First-principles data

When BaSrMgAg (space group F-43m) is calculated with r²SCAN, the density of states at the Fermi level is 0.91 per eV per atom. When CoIn2Te4 (space group I-42m) is calculated with r²SCAN+rVV10, the largest local spin moment inside an integration sphere is 2.30 Bohr magnetons. We ran r²SCAN+rVV10 on C10H15N3OS (space group P-1) and found that its d_NN(H–N) is 1.03 Å, its d_NN(C–H) is 1.09 Å, its d_NN(C–N) is 1.16 Å, its d_NN(C–O) is 1.25 Å, its d_NN(C–C) is 1.40 Å and its d_NN(C–S) is 1.74 Å. When Mn2(AsO4)(OH) (space group Pnnm) is calculated with r²SCAN+U, the per-atom electron population of the occupied Mn(3d) states is 5.2, the VBM-referenced center of mass of the occupied Mn 3d partial DOS is -2.39 eV, the per-atom electron population of the occupied H(1s) states is 0.3, the VBM-referenced center of mass of the occupied H 1s partial DOS is -6.95 eV, the per-atom electron population of the occupied As(4s) states is 0.5 and the VBM-referenced center of mass of the occupied As 4s partial DOS is -9.99 eV. We ran r²SCAN shifted to the HSE06 gap on AgAl3F12Tl2 (space group R-3m) and found that its refractive index perpendicular to the c axis at 589 nm is 1.58 and its RI at 589 nm (along c) is 1.57. We ran r²SCAN + SOC on K2Se4SiZn (space group Fddd) and found that its valence-band spin splitting Δ_v is 0.00 meV, its spin-splitting coefficient α_VB is 0.00 eV Å, its spin splitting of the conduction band is 0.00 meV and its conduction-band spin-splitting coefficient α is 0.00 eV Å. We ran r²SCAN on NiPtRuTi (space group Pmmm) and found that its site-projected magnetic moment of Ti is -0.10 Bohr magnetons, its site-projected magnetic moment of Ni is 0.38 Bohr magnetons, its site-projected magnetic moment of Ru is 0.30 Bohr magnetons and its site-projected magnetic moment of Pt is 0.10 Bohr magnetons. When NiPd6Ag2 (space group Fmmm) is calculated with r²SCAN, the E_f is 0.01 eV/atom. We ran r²SCAN on Cm(BF4)3 (space group P63/m) and found that its per-atom electron population of the occupied F(2p) states is 5.5 and its VBM-referenced center of mass of the occupied F 2p partial DOS is -3.15 eV. We ran r²SCAN on PdRu3Zr4 (space group Pmmm) and found that its orbital-resolved DOS at E_F for Zr 4d (eV⁻¹ per Zr atom) is 0.66, its orbital-resolved DOS at E_F for Ru 4d (eV⁻¹ per Ru atom) is 0.37 and its orbital-resolved DOS at E_F for Pd 4d (eV⁻¹ per Pd atom) is 0.56. We ran r²SCAN on Sc5Pd2Ga5 (space group Immm) and found that its CIELAB lightness L* is 78, its a* is 0.00, its b* value is 0.00 and its CIE 1976 a,b chroma is 0.00. When TaFe2Pd8 (space group C2/m) is calculated with r²SCAN, the per-atom electron population of the occupied Ta(5d) states is 3.6, the normalized first moment of the occupied Ta 5d projected density of states about E_F is -3.36 eV, the per-atom electron population of the occupied Fe(3d) states is 6.4, the normalized first moment of the occupied Fe 3d projected density of states about E_F is -3.88 eV, the per-atom electron population of the occupied Pd(4d) states is 9.3 and the normalized first moment of the occupied Pd 4d projected density of states about E_F is -3.24 eV.